DFT results

At the DFT-PBE level, MnFe2Ni3 (space group Pmma) (+0.75% uniaxial strain along [001]) shows a length of lattice vector a of 5.041 Å, a b of 2.516 Å, a unit-cell edge length c of 10.80 Å, a density ρ of 8.309 g/cm^3, a mean nearest-neighbour distance of 2.512 Å and a minimum distance from Mn to its nearest neighbors of 2.516 Å.
At the DFT-PBEsol level, CoNiGeSi (space group P4mm) (remark: doubtful) shows a near-Fermi-level density of states (DOS, window half-width ≈ 0.2 eV) of 0.505 states/eV per atom.
At the DFT-PBE level, O1-NiO2 (space group P-3m1) (+1% biaxial strain in the (0001) plane, other dimensions held) shows a computed bandgap energy of 0.79 eV.
At the DFT-PBEsol level, tetragonal ordered Mg0.5Zn0.5O (space group P4/mmm, tetragonal) (uniaxial strain ∥ [110]: -2.4%) shows a mean atomic volume of 9.5 Å^3/atom.
According to DFT-r2SCAN, tetragonal Ti-Cr-Mo-Al compound Ti2CrMoAl12 (space group P4/mmm, tetragonal) has a magnetization M of 0.13 μB/atom.
According to SevenNet-0 (machine-learned potential), MgSc2N2F2 (space group F-43m) has an aggregate compressional wave velocity V_P of 6.613 km s⁻¹, a polycrystalline shear wave velocity of 3.100 km s⁻¹ and a Debye temperature derived from elastic moduli of 434.2 K.
At the DFT-PBEsol level, hexagonal tungsten carbide WC (space group P63mc, hexagonal) shows a near-Fermi-level density of states (DOS, window half-width ≈ 0.4 eV) of 0.527 states/eV per atom.
At the revTPSS level, tetragonal ordered Cd0.5Zn0.5Te (space group P-4m2, tetragonal) (biaxially strained by -1% in the (001) plane) shows a m_h* (harmonic average over directions) of 0.192 m_0, a strain energy of 1.716 meV/atom and an average in-plane normal stress (+ tensile, − compressive) of -0.485 GPa.
According to PET-OMat-S (machine-learned potential), a sheet of CdC12 has a lowest Γ-point phonon frequency excluding acoustic modes (imaginary reported as negative) of -44.41 1/cm.
At the PET-OMat-S (machine-learned potential) level, orthorhombic V-Ni-Cu compound VNiCu (space group Imm2, orthorhombic) shows a Hill shear modulus of 75.74 GPa, a Young's modulus E in the Hill approximation of 199.2 GPa, a ν_VRH of 0.315, an aggregate compressional wave velocity V_P of 5.871 km s⁻¹, a polycrystalline shear wave velocity of 3.052 km s⁻¹ and a Debye temperature derived from elastic moduli of 446.8 K.
According to DFT (LDA), VWO5 (space group Amm2) has a near-Fermi-level density of states (DOS, window half-width ≈ 0.2 eV) of 0.430 states/eV per atom, a degree of spin polarisation around E_F of 57.97 % and a highest spin moment of any atom of 0.499 μB.
At the rev-vdW-DF2 level, tetragonal V-Fe-Co compound VFe2Co (space group P4/mmm, tetragonal) (uniaxial strain ∥ [100]: -0.75%) (remark: doubtful) shows a magnetization M of 1.05 μB/atom.
At the LAK level, hexagonal Ag2O (space group P-3m1, trigonal) shows a near-Fermi-level density of states (DOS, window half-width ≈ 0.2 eV) of 0.596 states/eV per atom and an average v_F of 3.195 10⁵ m/s.
At the DFT-PBE level, orthorhombic calcium cadmium oxide Ca3CdO4 (space group Cmmm, orthorhombic) (uniaxial strain ∥ [100]: -1.5%) shows a computed minimum direct energy gap of 2.944 eV.
According to PBE0@PBE, cubic Cs3AlF6 (uniaxial strain ∥ [110]: -0.5%) has a computed minimum direct energy gap of 9.607 eV.
According to DFT-PBEsol, ferroelectric LiTaO3 (space group R3c, rhombohedral) (uniaxial strain ∥ [0001]: -0.8%) has a strain energy of 0.463 meV/atom and a uniaxial stress (tension positive) of -1.782 GPa.